Simulation summary

We ran HSE on titanium at an interstitial site (Ti_i) in S3 Se1 Zn4 [No. 215] (chemically ordered alloy) and found that its shortest Ti–S bond length, q = +3 is 2.59 Å, its shortest Ti–S bond length, q = +2 is 2.62 Å and its shortest Ti–Zn bond length, q = +1 is 2.64 Å. We ran harmonic transition-state theory on RPBE//rev-vdW-DF2 on the reaction Al(N(CH3)2)3* → Al(N(CH3)2)2* + N(CH3)2* on Al/Sc-terminated Al3Sc(111) precovered with 3.4 N(CH3)2 per nm² (slab cell with a surface area of 2.03 nm²) (remark: the layer rearranges into a higher form than its reference, and a lower one may exist; any barrier to entering the layer is left out; may be too fast, as any rise to the separated fragments isn't counted) and found that its log10(reaction probability per collision from the gas) at 300 °C, site blocking by the layer ignored is -31.9.